* thermal ALD of Rh on Rh(111) from RhCp(CO)2, then O3, doses: 10 Pa for 2 s then 100 Pa for 10 s, with 5 s purges: a mean-field microkinetic model on RPBE//rev-vdW-DF2 (worse than guessing on published processes) (remark: this model missed its lab check; the model has no sink for the precursor's carbon, so any that stays limits growth; no growth of Rh, with solid RhO2 favoured; that may be false, as this functional puts deposition too far uphill) net Rh gain per ALD cycle at a substrate temperature of 100 °C 0.00 atoms/nm², net Rh gain per ALD cycle at a substrate temperature of 200 °C 0.00 atoms/nm²